Within DD-RSH-CAM, a Fe interstitial defect in β-SiC is found to have a nearest-neighbour Fe–C distance, charge state +3 of 1.93 Å, a nearest-neighbour Fe–Si distance, charge state +2 of 2.10 Å, a nearest-neighbour Fe–Si distance, charge state +1 of 2.07 Å and a nearest-neighbour Fe–C distance, charge state 0 of 1.90 Å.
A Fe interstitial defect in diamond (C) was studied in HSE06 hybrid DFT, where its nearest-neighbour Fe–C distance, charge state +2 equals 1.74 Å, its nearest-neighbour Fe–C distance, charge state +1 equals 1.73 Å, its nearest-neighbour Fe–C distance, charge state 0 equals 1.71 Å, its nearest-neighbour Fe–C distance, charge state -1 equals 1.69 Å and its nearest-neighbour Fe–C distance, charge state -2 equals 1.66 Å.